Computed values

| crystal | space group | case | functional | remark | result |
|---|---|---|---|---|---|
| Mg2HgZn2Se5 (magnesium mercury zinc selenide) | I-4m2, tetragonal | (100) surface, 6.2 Å thick film | SOGGA | - | CBM depth below vacuum 3.94 eV |
| intermetallic Nb2Mo2WAl | Cm, monoclinic | - | DFT (LDA) | - | theoretical E_g 0.00 eV |
| Ni5SiSeS | Cmcm | - | SevenNet-0 (machine-learned potential) | doubtful: it includes the strain energy of another functional's geometry | formation energy referenced to the I4/mmm phases of Ni5SiSe2 and Ni5SiS2 6.345 meV atom⁻¹ |
| SrPbSn2O6 (strontium lead tin oxide) | I-42m, tetragonal | - | rSCAN | - | atomic volume 13.3 Å³ per atom |
| Mn5CuGe2 (manganese copper germanide) | Amm2, orthorhombic | - | DFT-PBEsol | - | enthalpy of formation -0.03 eV/atom |
| ScBi2S4Br | C2/m, monoclinic | neutral antisite S on the Br sublattice, simulation box of 48 atoms | DFT (LDA) | - | total spin magnetic moment of the cell 0.987 Bohr magnetons |
| Y3RhIn2Al3 | P-62m | (10-10) surface, 6.2 Å film | DFT-HSE06 | doubtful: it includes the strain energy of another functional's geometry | E_surf 1.25 J m⁻² |
| Li2Cu2TiS4 (lithium copper titanium sulfide) | I-42m, tetragonal | - | DFT-PBEsol | - | B_0 46 GPa |
| intermetallic Pd4Cu3Sn2(100) | C2/m, monoclinic | 8.0 Å thick film | DFT-PBEsol | - | theoretical E_g 0.00 eV |
| intermetallic AgIn6Au5Sn3 | P1, triclinic | neutral Sn vacancy defect (site 2 of 3), simulation box of 30 atoms | r²SCAN+D3(BJ)-ATM | - | average DOS within approximately ±0.4 eV of the Fermi level 0.350 states/eV per atom |
| CdZn3S2Se2(010) | Cm, monoclinic | 4.0 Å thick film | DFT-HSE06 | - | ionization energy 6.57 eV |
| intermetallic Ca6AuAg(100) | I4/mmm, tetragonal | 5.2 Å thick film | DFT-r2SCAN | - | mean nearest-neighbour distance 3.150 angstrom; film thickness measured between the outermost atomic centers 2.735 angstrom; shortest interatomic distance d_min 2.910 angstrom |
| stannite Cu2CdSnTe4 | - | Fe on the Cu site, Fe doping level: 12.5% | PBEsol+DMFT | - | maximum long-time d-shell magnetic moment in the paramagnetic phase 2.845 Bohr magnetons; max. d-shell μ_inst 2.913 Bohr magnetons |
| D019 MoIr3(0001) | - | 4.4 Å thick film | DFT-HSE06 | - | E_vac − E_F 5.29 eV |
| intermetallic MgLaSc2Pd4 | R-3m, rhombohedral | - | MS1 | - | average DOS within approximately ±0.4 eV of the Fermi level 0.615 states/eV per atom |
| intermetallic Co2Pt3 | I4/mmm, tetragonal | Fe on the Co site, 1 in every 10 substituted | DFT-PBEsol | - | average DOS within approximately ±0.4 eV of the Fermi level 1.056 states/eV per atom; spin polarisation of the electronic states near the Fermi level -45.15 %; total spin magnetic moment of the cell 25.77 Bohr magnetons; largest local magnetic moment (spin contribution) 3.032 Bohr magnetons |